Calculated properties

When the reaction Hf(cyclo[CCHCHCHCH])Cl3* → HfCl3* + cyclo[CCHCHCHCH]* on Hf/N-terminated HfN(100) is calculated with r²SCAN+rVV10//rev-vdW-DF2 (remark: the same calculation in rev-vdW-DF2 missed its lab check), the activation barrier from the adsorbed reactant is 2.35 eV.
We ran HSE on antisite phosphorus on the gallium sublattice in gallium monophosphide (GaP) (charge +1, spin 1/2, about C3v symmetry, nucleus: Ga with 4 P at 2.36 Å, 5.87 Å from the atom with the most spin, mean of 3 alike) and found that its net spin on the atom (in its Voronoi cell) is 0.008 electrons, its net s spin on the atom (in its PAW sphere) is 0.003 electrons, its net p spin on the atom (in its PAW sphere) is 0.005 electrons and its net d spin on the atom (in its PAW sphere) is 0.001 electrons.
When a zinc interstitial in titanium disilicide (TiSi2) (Cmcm, no. 63) is calculated with optB86b-vdW on r²SCAN geometries (remark: not checked against measurements), the solution energy (against bulk Zn) is 3.57 eV.
When a freestanding [110]-oriented nanowire, 0.63 nm in diameter, of Al3Os2 (I4/mmm, no. 139) (10 atoms per unit cell, composition Al6Os4) is calculated with RPBE on rescaled r²SCAN geometries (remark: this method missed its lab check on elements' work functions), the work function is 4.05 eV.
We ran HSE06-D3(BJ)//r²SCAN+rVV10 with a ωB97M-V cluster correction on the reaction Cl* + H* → HCl(g) (recombinative desorption) at two top atoms that face each other across a trough (Ge-Cl and Sn-H) on otherwise hydrogen-covered germanium (110) surface (1.36 nm² simulation cell) (remark: not checked against measurements) and found that its reaction energy (to the separated products) is 2.53 eV.
We ran HSE06 on r²SCAN geometries on an O atom (bonded to 3 In; 3.33 Å from the defect) at interstitial H (charge -1; as a hydroxyl; nearest metals Ga at 2.4 Å, Ga at 2.5 Å, Ga at 2.5 Å, In at 2.9 Å and Ga at 3.2 Å) in a-InGaO (In:Ga = 1:2) (remark: such values missed their lab check; a learned potential made the glass; metals trap two of the electrons, and in HSE06 such forms are almost never as stable as charge +1) and found that its quadrupole coupling C_Q of ¹⁷O is 6.17 MHz.
We ran r²SCAN+rVV10 on the etch step (*O)3SiF + HF(g) → (*O)2SiF2 + *OH (HF breaking the Si-O back bond) on amorphous SiO2 (4.1 OH/nm²) (Si site, starting bonds (Å): F 1.58, O 1.60, O 1.61, O 1.63, cell 1.45 nm²) (remark: not checked against measurements; one patch of a glass that a learned potential made; one site of one small amorphous model; the reference surface relaxed to a lower form; the surface is metastable, as it has a lower form) and found that its adsorption energy before reaction (negative if bound) is -0.65 eV.
When an N vacancy plus O close to the interface between SiO2 and a polar face of GaN (distance from interface 2 5.9 Å, within GaN, (000-1) N-face in contact with SiO2) is calculated with HSE (remark: one site in one model), the net spin moment (charge state +1) is 0.00 μB, the length of the O atom's shortest bond, to Ga (charge state +1) is 2.017 Å and the intrinsic atomic orbital (IAO) charge of the O atom (charge state +1) is -0.70 e.
We ran LAK on r²SCAN geometries on an O atom (bonded to 1 In, 1 Ga and 2 Zn; 3.15 Å from the defect) at interstitial H (charge -1; as H on metal; nearest metals Zn at 1.7 Å, Zn at 1.8 Å, Zn at 1.9 Å, Zn at 2.4 Å and Ga at 3.1 Å) in amorphous indium gallium zinc oxide with an atomic ratio of In:Ga:Zn = 1:3:6 (remark: such values missed their lab check; a learned potential made the glass; usually not the lowest form at this charge; includes a lasting rearrangement of the glass) and found that its quadrupole coupling C_Q of ¹⁷O is -2.35 MHz.
We ran DD-r²SCAN on germanium substituting for zinc in zinc telluride (ZnTe) (spin state with total moment 1 μB for defect charge +1 and 0 μB for defect charge 0) (remark: such values missed their lab check) and found that its emission width at 0 K (electron capture at charge +1) is 0.16 eV and its emission width at 0 K (hole capture at charge 0) is 0.14 eV.
When a Ga atom (bonded to 5 O at 1.87 to 2.08 Å) in a-GaZnO (Ga:Zn = 2:1) (undefected host, quenched structure no. 5) is calculated with LAK on r²SCAN geometries (remark: such values missed their lab check; a learned potential made the glass), the quadrupole coupling C_Q of ⁷¹Ga is -19.7 MHz.
When the gas-phase ligand-exchange reaction SiH2(OCH3)2 + BH3 → SiH3OCH3 + BH2OCH3 is calculated with ωB97M-V//ωB97X-D3(BJ), the Eckart tunneling factor at the highest transition state (100 °C) is 1, the Eckart tunneling factor at the highest transition state (200 °C) is 1, the Eckart tunneling factor at the highest transition state (300 °C) is 1 and the Eckart tunneling factor at the highest transition state (400 °C) is 1.
When platinum hopping between interstitial positions in theta-aluminum(III) oxide (path: the lowest for long-range travel along one line, charge 0) is calculated with r²SCAN (remark: not checked against measurements), the migration barrier at a hydrostatic volume change of -1.5% is 0.967 eV, the migration barrier at a hydrostatic volume change of +1.5% is 0.887 eV, the migration barrier at -2% biaxial strain in the (001) plane is 1.003 eV, the migration barrier at +2% biaxial strain in the (001) plane is 0.816 eV, the migration barrier at -1% strain under uniaxial stress along [100] is 0.942 eV and the migration barrier at +1% strain under uniaxial stress along [100] is 0.912 eV.
We ran ωB97X-D3(BJ) on the gas-phase abstraction by H from V(N(CH3)2)4, giving V(CH3NCH2)(N(CH3)2)3 + H2 and found that its C-H distance (reacting bond in the first reactant) is 1.10 Å, its C-H Mayer bond order (reacting bond in the first reactant) is 0.94, its Hirshfeld charge on the V in the first reactant is 0.43 e and its Hirshfeld charge on the C at the reaction site in the first reactant is -0.07 e.
When osmium substituting for indium in c-diindium trioxide (spin-1 defect with charge +3, at the indium site surrounded by 6 oxygen atoms at an average of 2.19 Å, symmetry close to C2) is calculated with r²SCAN on HSE06 geometries, the net spin on all the In atoms is 0.06 electrons, the net spin on all the O atoms is 0.71 electrons and the net spin on all the Os atoms is 1.23 electrons.
We ran HSE on a Si dangling bond (backed by three Si) with P in place of the Si near the interface of SiO2 on Si0.75Ge0.25(001) strained to Si (0.8 Å from interface 2 on the Si0.75Ge0.25 side) (remark: one site in one model; shallow levels aren't counted) and found that its stable charge across the gap of Si0.75Ge0.25 is 0.00 e.